Sr$_4$As$_2$N in I4/mmm
functional: PET-OMat-S (machine-learned potential)
bulk modulus: 43 GPa

LaAgMgIn4 in P4/mmm
functional: PET-OMAD-S (machine-learned potential)
bulk modulus: 56 GPa

TaMoCN in Pmn2$_1$
functional: MACE-MPA-0 (machine-learned potential)
bulk modulus: 223 GPa

Nb$_2$Ni$_3$Pt in C2
functional: r2SCAN
bulk modulus: 226 GPa